{"compound": "ZnAg2F4", "space_group": "I4/mmm", "method": "BLYP", "theoretical smallest valence-to-conduction band gap at the same k-point [eV]": 1.561}
{"compound": "Mn2NiAu3", "space_group": "Cmmm", "system": "on the lattice of Mn2PdAu3", "method": "DFT (PBEsol)", "net magnetization [μ_B/atom]": 0.00}
{"compound": "ordered Mg0.5Cd0.5Se", "space_group": "R-3m", "method": "DFT (PBEsol)", "volume per atom [Å3/atom]": 21.4}
{"compound": "VCu2NaS4", "space_group": "P-42m", "system": "+2.4% uniaxial strain along [110]", "method": "DFT (r2SCAN)", "theoretical smallest valence-to-conduction band gap at the same k-point [eV]": 1.314}